First-principles data

Task: estimate the r2SCAN+rVV10 result for wurtzite Al0.75Sc0.25N in which Mg replaces 4.17% of the cations and O replaces 4.17% of the anions (stress-free, Al34Sc12Mg2N46O2 SQS supercell, one configuration, monodomain) (remark: this method missed its lab check).
Answer: piezoelectric charge constant d33 16.8 pm/V, piezoelectric charge constant d31 -6.3 pm/V, piezoelectric charge constant d15 -2.8 pm/V and thin-film piezoelectric coefficient d33,f along c, substrate-clamped 9.92 pm/V

Task: estimate the transition-state theory on r2SCAN+rVV10 result for the reaction O-H* + Ru(EtCp)2 → O-Ru(EtCp)* + EtCpH (Ru(EtCp)2 = bis(ethylcyclopentadienyl)ruthenium) at a full inhibitor layer of trimethoxy(propyl)silane (bound by Si(nPr)(OMe)3 + H* → SiC5H13O2* + CH4O; 2.0 per nm²), less one molecule per cell, on model native oxide of W: a-WO3, 4.1 OH nm⁻² (A = 1.46 nm², P = 10 Pa) (remark: not checked against measurements; one patch of a glass that a learned potential made; with estimated vibrations).
Answer: activation energy from the local Arrhenius slope for gaseous product desorption at 250 °C 0.86 eV, log10 of the product desorption prefactor in s⁻¹ (250 °C) 19.6 and log10 of the first-order rate constant for desorption of the gaseous product in s⁻¹ at 250 °C 11.3

Q: What does transition-state theory with Eckart tunneling on ωB97M-V//ωB97X-D3(BJ) give for the exchange reaction WF6(g) + AlH(CH3)2(g) → WHF5(g) + Al(CH3)2F(g) (remark: not checked against measurements; overstated, as the saddle lies below the reactants)?
A: The log10 P_rxn (per collision, T = 100 °C, high-pressure limit) is -5.2, the log10 P_rxn (per collision, T = 200 °C, high-pressure limit) is -5.1, the log10 P_rxn (per collision, T = 300 °C, high-pressure limit) is -5.0 and the log10 P_rxn (per collision, T = 400 °C, high-pressure limit) is -4.9.

Q: What does harmonic transition-state theory on RPBE//rev-vdW-DF2 give for the reaction PhEt* + O* → cyclo[C(CHCH3)CHCHCHCHCH]* + OH* on Mo(321) (PhEt: ethylbenzene)?
A: The log₁₀(k1/s⁻¹), forward step, per site with θ = 1 for each adsorbed reactant, T = 200 °C is 0.1, the log₁₀(k1/s⁻¹), forward step, per site with θ = 1 for each adsorbed reactant, T = 300 °C is 2.3, the log₁₀(k1/s⁻¹), forward step, per site with θ = 1 for each adsorbed reactant, T = 400 °C is 3.8 and the log10 of the reverse rate coefficient in s⁻¹ per surface site at 300 °C, for unit coverages of the reacting species is 0.8.